DFT results

| compound | case | theory | remark | result |
|---|---|---|---|---|
| CH2C + O → CHC + OH reaction with all species adsorbed on Rh(100) | - | rev-vdW-DF2 | not checked against measurements | ΔE_rxn (species adsorbed separately) -0.18 eV |
| reaction Hf(cyclo[CCHCHCHCH])(NH)* → Hf(cyclo[CCHCHCHCH])* + NH* on Hf/N-terminated HfN(100) | - | rev-vdW-DF2 | this method puts whole depositions too far uphill | ΔE_rxn (species adsorbed separately) 2.08 eV |
| reaction HF* → F* + H* on Al/Cu-terminated η2-CuAl(001) (axes b < c < a) | - | RPBE//rev-vdW-DF2 | not checked against measurements | ΔE_rxn (species adsorbed separately) -1.69 eV |
| surface reaction RuCl(CO)_ads → RuCl_ads + CO_ads at the Al/Ru-terminated (110) surface of RuAl | - | RPBE//rev-vdW-DF2 | this method puts whole depositions too far uphill | ΔE_rxn (species adsorbed separately) -0.58 eV |
| hydroxylated α-Al2O3(0001) (15.3 bridging OH nm⁻²) | reaction O-H* + Al2Cl6 → O-Al2Cl5* + HCl (first ligand exchange), cell area 1.37 nm² | r2SCAN+rVV10 | not checked against measurements | overall reaction energy at the most favourable site found (isolated reactants → isolated products) -2.67 eV |
| CH3C(O)2CHC(C)O* → CH3C(O)2CHCO* + C* on Ir(100) | - | r2SCAN+rVV10//rev-vdW-DF2 | not checked against measurements | ΔE_rxn (species adsorbed separately) -0.97 eV |
| ZnSnO3 with an amorphous structure | reaction Zn-O + H2 → Zn-H + H-O of one molecule with one Zn-O bond, attack at Zn in 5-fold O coordination, breaking a typical 2.06 Å bond to O, which has 2 Sn and 2 Zn nearest neighbors and bond angles of 104°, 109° and 110° with that bond | r2SCAN+rVV10 | this method missed its lab check on reaction energies; a learned potential made the glass; the search is unsure in glasses with a metal; reducing the cations instead may be far more favourable; the attacked bond doesn't fully break | Δ_rE relative to the infinitely separated molecule and glass, negative if exoergic 1.31 eV |
| Al3O3N with an amorphous structure | reaction Al-N + H2 → Al-H + H-N of one molecule with one Al-N bond, reaction at Al having 2 Al–O and 2 Al–N bonds, cleaving a representative 1.85 Å bond to N that is 4-fold coordinated by Al at 85°, 107° and 125° to the cleaved bond | r2SCAN+rVV10 | this method missed its lab check on reaction energies; a learned potential made the glass; other bonds change too; the search is unsure in glasses with a metal; the attacked bond doesn't fully break | Δ_rE relative to the infinitely separated molecule and glass, negative if exoergic 1.98 eV |
| Hf2Si2O5N2 with an amorphous structure | reaction Si-O + H2 → Si-H + H-O of one molecule with one Si-O bond, at one 1.64 Å bond selected for its low-energy transition state, attacked Si coordinated to 3 O and 1 N, leaving O to 1 Si and 2 Hf at 90° and 138° to that bond | rev-vdW-DF2 on r2SCAN+rVV10 geometries | the same calculation in r2SCAN+rVV10 missed its lab check on reaction energies; a learned potential made the glass; other bonds change too; the search is unsure in glasses with a metal; the attacked bond doesn't fully break | Δ_rE relative to the infinitely separated molecule and glass, negative if exoergic 0.98 eV |
| elementary step HCHO* → HCO* + H* on the Si-terminated ZrSi2(021) surface, axes c < a < b | - | rev-vdW-DF2 | not checked against measurements | ΔE_rxn (species adsorbed separately) 0.16 eV |
| the reaction MoO(OH)Cl2* → MoO2Cl2* + H* on Mo/Si-terminated tetragonal MoSi2(110) | - | RPBE//rev-vdW-DF2 | this method puts whole depositions too far uphill | ΔE_rxn (species adsorbed separately) 0.00 eV |
| the reaction CH3NCH* → CH3N* + CH* on Co/Si-terminated CoSi2(110) | - | rev-vdW-DF2 | not checked against measurements | ΔE_rxn (species adsorbed separately) -0.47 eV |